Computed values

compound	space group	theory	remark	formation energy [eV atom⁻¹]
HfPd5	Cmmm	HSE06	-	-0.8
Lu2Co2O3Se2	I4/mmm	PBEsol	not the ground state	-1.8
TiAlO3	Pnma	PBEsol	-	-2.9
GeW4Se10	P-3m1	rev-vdW-DF2	-	-0.2
TlNa2AgO2	I4/mmm	MACE-MPA-0 (machine-learned potential)	-	-0.9
Y2Pt	Pnma	PBEsol	-	-0.9
Fe3Ir	Immm	MACE-MPA-0 (machine-learned potential)	-	0.0
Ba2MgN6C6O6	R-3	SevenNet-l3i5 (machine-learned potential)	-	-1.3
FeRhPtAu5	Pmm2	PBEsol	-	0.1
V2IrNi2Si4	P3m1	PET-OMat-S (machine-learned potential)	-	-0.2
Cu2SnSTe2	P3m1	MACE-MPA-0 (machine-learned potential)	-	-0.1
NaAuTe	P63/mmc	PET-MAD-S 1.6 (machine-learned potential)	-	-0.6
ordered BaSe0.8Te0.2	I4/m	AM05	doubtful: it includes the strain energy of another functional's geometry	-2.0
Al5Te6	C2/m	LDA	-	-0.3
Co4AgFe	Pmm2	LDA	-	0.2
Cs2Zn2SbP	P-6m2	TPSS	-	-0.3